DFT results

RhBr3 (space group C2/m)
functional: DFT-HSE06
computed band gap: 2.5 eV

monoclinic Ba2Ca3Au4 (space group P21/c, no. 14)
functional: DFT-r2SCAN
computed band gap: 0.0 eV